When Rh3Al4 (Cm, #8) is calculated with PBEsol, the mean distance between the Rh site and its first-shell neighbors is 2.718 Å.